First-principles data

- FeYGe₂ [R-3m], neutral yttrium vacancy (V(Y)), 32 atoms per supercell: LDA (remark: not the ground state; doubtful) total magnetic moment per cell 11.94 Bohr magnetons